## amorphous In-Ga-O with In:Ga = 1:5, Ga atom (bonded to 4 O; 3.56 Å from the defect) at interstitial H (charge +1; as a hydroxyl; nearest metals Ga at 2.4 Å, Ga at 2.5 Å, Ga at 2.6 Å, Ga at 2.8 Å and Ga at 3.1 Å)
r2SCAN meta-GGA results
remark: not checked against measurements; a learned potential made the glass; includes a lasting rearrangement of the glass; without the cell's charged background, about 0.2 eV higher per unit of positive charge; with the core hole its sign may differ
initial-state Ga 1s binding-energy shift (relative to its element's mean in the defect-free film): -0.03 eV
initial-state Ga 1s binding-energy shift (relative to the same atom without the defect): 0.12 eV

## Ga$_{2}$O$_{3}$ (amorphous), Ga atom (bonded to 5 O; to 6 O without the defect; 2.38 Å from the defect) at interstitial H (charge +1; as a hydroxyl; nearest metals Ga at 2.3 Å, Ga at 2.4 Å, Ga at 2.4 Å, Ga at 2.5 Å and Ga at 2.9 Å)
r2SCAN meta-GGA results
remark: not checked against measurements; a learned potential made the glass; without the cell's charged background, about 0.2 eV higher per unit of positive charge; with the core hole its sign may differ
initial-state Ga 1s binding-energy shift (relative to its element's mean in the defect-free film): 0.19 eV
initial-state Ga 1s binding-energy shift (relative to the same atom without the defect): 0.51 eV

## amorphous Ga-Zn-O with Ga:Zn = 2:1, Ga atom (bonded to 4 O; 3.10 Å from the defect) at interstitial H (charge -1; as H on metal; nearest metals Ga at 1.6 Å, Ga at 2.0 Å, Ga at 2.5 Å, Ga at 3.1 Å and Zn at 3.4 Å)
r2SCAN meta-GGA results
remark: not checked against measurements; a learned potential made the glass; usually not the lowest form at this charge; without the cell's charged background, about 0.2 eV higher per unit of positive charge; with the core hole its sign may differ
initial-state Ga 1s binding-energy shift (relative to its element's mean in the defect-free film): 0.07 eV
initial-state Ga 1s binding-energy shift (relative to the same atom without the defect): -0.01 eV

## a-In–Ga–Zn–O with cation ratio In:Ga:Zn = 1:4:1, Ga atom (bonded to 4 O and 1 H; to 4 O without the defect; 1.71 Å from the defect) at an O vacancy holding one H (charge +1; as H on metal; the missing O was bonded to 3 Ga; nearest metals Ga at 1.7 Å, Ga at 1.9 Å, Ga at 2.4 Å, Ga at 3.6 Å and Ga at 3.8 Å)
r2SCAN meta-GGA results
remark: not checked against measurements; a learned potential made the glass; without the cell's charged background, about 0.2 eV higher per unit of positive charge; with the core hole its sign may differ
initial-state Ga 1s binding-energy shift (relative to its element's mean in the defect-free film): 0.59 eV
initial-state Ga 1s binding-energy shift (relative to the same atom without the defect): 0.82 eV

## amorphous Ga-Zn-O with Ga:Zn = 1:1, Ga atom (bonded to 4 O; 3.67 Å from the defect) at an O vacancy (charge 0; the missing O was bonded to 1 Ga and 2 Zn; nearest metals Ga at 1.4 Å, Zn at 1.5 Å, Zn at 1.8 Å, Ga at 3.3 Å and Ga at 3.4 Å)
r2SCAN meta-GGA results
remark: not checked against measurements; a learned potential made the glass; with the core hole its sign may differ
initial-state Ga 1s binding-energy shift (relative to its element's mean in the defect-free film): -0.13 eV
initial-state Ga 1s binding-energy shift (relative to the same atom without the defect): -0.09 eV

## amorphous Ga-Zn-O with Ga:Zn = 1:2, Ga atom (bonded to 4 O; 3.67 Å from the defect) at an O vacancy holding one H (charge -1; as H on metal; the missing O was bonded to 3 Ga; nearest metals Ga at 1.5 Å, Ga at 1.9 Å, Ga at 2.0 Å, Zn at 2.5 Å and Zn at 3.4 Å)
r2SCAN meta-GGA results
remark: not checked against measurements; a learned potential made the glass; it may ionize in a larger cell; metals trap two of the electrons, and in HSE06 such forms are almost never as stable as charge +1; without the cell's charged background, about 0.2 eV higher per unit of positive charge; with the core hole its sign may differ
initial-state Ga 1s binding-energy shift (relative to its element's mean in the defect-free film): -0.35 eV
initial-state Ga 1s binding-energy shift (relative to the same atom without the defect): -0.28 eV

## amorphous InGaZnO4 (cooled at 3 K/ps), Ga atom (bonded to 4 O; 3.22 Å from the defect) at interstitial H (charge -1; as H on metal; nearest metals Zn at 1.6 Å, Ga at 1.7 Å, Zn at 3.0 Å, Ga at 3.2 Å and In at 3.3 Å)
r2SCAN meta-GGA results
remark: not checked against measurements; a learned potential made the glass; usually not the lowest form at this charge; without the cell's charged background, about 0.2 eV higher per unit of positive charge; with the core hole its sign may differ
initial-state Ga 1s binding-energy shift (relative to its element's mean in the defect-free film): 0.20 eV
initial-state Ga 1s binding-energy shift (relative to the same atom without the defect): -0.13 eV

## amorphous Ga-Zn-O with Ga:Zn = 5:1, Ga atom (neighbours O at 1.85, 1.89, 1.91 and 1.93 Å; nearest metal Ga at 3.05 Å; 3.97 Å from the defect) at an O vacancy (charge +2; the missing O was bonded to 3 Ga; nearest metals Ga at 1.9 Å, Ga at 2.8 Å, Ga at 2.9 Å, Ga at 3.1 Å and Ga at 3.6 Å)
r2SCAN meta-GGA results
remark: not checked against measurements; a learned potential made the glass; includes a lasting rearrangement of the glass; without the cell's charged background, about 0.2 eV higher per unit of positive charge; with the core hole its sign may differ
initial-state Ga 1s binding-energy shift (relative to its element's mean in the defect-free film): 0.73 eV
initial-state Ga 1s binding-energy shift (relative to the same atom without the defect): 1.03 eV

## amorphous In-Ga oxide (In:Ga = 1:1), Ga atom (bonded to 5 O; 3.35 Å from the defect) at interstitial H (charge -1; as a hydroxyl; nearest metals In at 2.5 Å, In at 2.5 Å, In at 2.6 Å, In at 2.8 Å and Ga at 3.0 Å)
r2SCAN meta-GGA results
remark: not checked against measurements; a learned potential made the glass; metals trap two of the electrons, and in HSE06 such forms are almost never as stable as charge +1; includes a lasting rearrangement of the glass; without the cell's charged background, about 0.2 eV higher per unit of positive charge; with the core hole its sign may differ
initial-state Ga 1s binding-energy shift (relative to its element's mean in the defect-free film): -0.16 eV
initial-state Ga 1s binding-energy shift (relative to the same atom without the defect): 0.13 eV

## a-In–Ga–Zn–O with cation ratio In:Ga:Zn = 2:1:2, Ga atom (bonded to 4 O; 3.94 Å from the defect) at an O vacancy holding one H (charge -1; as H on metal; the missing O was bonded to 2 In and 2 Zn; nearest metals In at 2.0 Å, Zn at 2.0 Å, In at 2.1 Å, Zn at 2.3 Å and Ga at 3.4 Å)
r2SCAN meta-GGA results
remark: not checked against measurements; a learned potential made the glass; it may ionize in a larger cell; metals trap two of the electrons, and in HSE06 such forms are almost never as stable as charge +1; without the cell's charged background, about 0.2 eV higher per unit of positive charge; with the core hole its sign may differ
initial-state Ga 1s binding-energy shift (relative to its element's mean in the defect-free film): 0.05 eV
initial-state Ga 1s binding-energy shift (relative to the same atom without the defect): 0.13 eV